Simulation summary

amorphous InGaZnO4, O atom (bonded to 1 In, 1 Ga and 1 Zn; 3.62 Å from the defect) at an O vacancy (charge +2; the missing O was bonded to 2 In and 1 Ga; nearest metals In at 2.3 Å, Ga at 2.9 Å, In at 3.0 Å, Ga at 3.7 Å and Ga at 3.8 Å)
functional: LAK on r2SCAN geometries
remark: such values missed their lab check; a learned potential made the glass
quadrupole coupling C_Q of ¹⁷O: 5.35 MHz